First-principles data

We ran DFT-r2SCAN on Yb₂NiCdSn₂ [Pmc2₁] and found that its magnetic moment is 0.00 μB/atom.
We ran DFT-r2SCAN on BaLaY₄O₈ [Pmc2₁] and found that its calculated band gap is 0.00 eV.
We ran r²SCAN+rVV10 on defect chalcopyrite zinc selenogallate and found that its volume is 23.7 Å³/atom.
When CuGeO₃ (copper metagermanate) [C2/m] is calculated with r²SCAN+U+rVV10, the shear modulus is 35 GPa and the Young's modulus is 93 GPa.
We ran DFT-r2SCAN on Heᵢ in RbLaO(CO₃) [P6̄m2] and found that its change of the cell's net moment with one He atom added is 0.00 μB.
We ran r²SCAN with the RPA's correction on neutral V_N in Li₂ScHfN₃ [P2₁/m] and found that its energy of a vacancy of N with the RPA's correction is 4.42 eV.
We ran DFT-r2SCAN on ordered Hf₀.₅Zr₀.₅TaN₃ [Amm2] and found that its density is 10.71 g/cm³, its energy above competing phases is 18 meV/atom, its cohesive energy is 7.19 eV/atom and its states at Fermi level is 0.03 per eV per atom.
We ran DFT-r2SCAN on W₂Si [P4₂/mnm] and found that its bulk modulus is 283 GPa.